r2SCAN meta-GGA gives the Mössbauer hyperfine parameters of 119Sn in Ca3Ni2Sn3 in No. 63 a ⟨δ⟩ relative to CaSnO3 or SnO2 of 1.90 mm/s. r2SCAN+rVV10 predicts that the Mössbauer hyperfine parameters of 119Sn in Sb3SeSn4 in No. 65 has a ⟨δ⟩ relative to CaSnO3 or SnO2 of 2.72 mm/s. r2SCAN meta-GGA gives the Mössbauer hyperfine parameters of 119Sn in Rh4Sn6Y in No. 121 a ⟨δ⟩ relative to CaSnO3 or SnO2 of 1.85 mm/s. r2SCAN meta-GGA gives the Mössbauer hyperfine parameters of 119Sn in AgIn3S8Sn2 in No. 160 a ⟨δ⟩ relative to CaSnO3 or SnO2 of 2.49 mm/s. r2SCAN meta-GGA gives the Mössbauer hyperfine parameters of 119Sn in Ca2Pd4SbSn3 in No. 115 a ⟨δ⟩ relative to CaSnO3 or SnO2 of 1.86 mm/s. r2SCAN meta-GGA predicts that the Mössbauer hyperfine parameters of 119Sn in CoSn2Y in No. 2 has a ⟨δ⟩ relative to CaSnO3 or SnO2 of 1.82 mm/s. r2SCAN meta-GGA gives the Mössbauer hyperfine parameters of 119Sn in La3Pd2Sn3 in No. 63 a ⟨δ⟩ relative to CaSnO3 or SnO2 of 1.85 mm/s. r2SCAN meta-GGA gives the 119Sn Mössbauer spectrum of Ba2CuAu3Sn4 in P-4m2 a ⟨δ⟩ relative to CaSnO3 or SnO2 of 2.07 mm/s. r2SCAN meta-GGA gives the Mössbauer hyperfine parameters of 119Sn in Ba3Sn3Zn in No. 12 a ⟨δ⟩ relative to CaSnO3 or SnO2 of 2.03 mm/s. r2SCAN meta-GGA gives the 119Sn Mössbauer spectrum of La2Cu2Sn3 in Cmcm a ⟨δ⟩ relative to CaSnO3 or SnO2 of 1.85 mm/s. r2SCAN meta-GGA predicts that the Mössbauer hyperfine parameters of 119Sn in Rh3Sn2Ti2 in No. 160 has a ⟨δ⟩ relative to CaSnO3 or SnO2 of 1.41 mm/s. r2SCAN meta-GGA gives the Mössbauer hyperfine parameters of 119Sn in Au7Sn3 in No. 12 a ⟨δ⟩ relative to CaSnO3 or SnO2 of 2.41 mm/s. r2SCAN meta-GGA gives the Mössbauer hyperfine parameters of 119Sn in HfNi2Sn2Zr in No. 6 a ⟨δ⟩ relative to CaSnO3 or SnO2 of 1.48 mm/s. r2SCAN meta-GGA gives the Mössbauer hyperfine parameters of 119Sn in AgIr2Sn4 in No. 166 a ⟨δ⟩ relative to CaSnO3 or SnO2 of 1.78 mm/s. r2SCAN meta-GGA predicts that the Mössbauer hyperfine parameters of 119Sn in CHfSnTi in No. 187 has a ⟨δ⟩ relative to CaSnO3 or SnO2 of 2.02 mm/s. r2SCAN meta-GGA gives the Mössbauer hyperfine parameters of 119Sn in Ir4Nd3Sn13 in No. 223 a ⟨δ⟩ relative to CaSnO3 or SnO2 of 2.06 mm/s.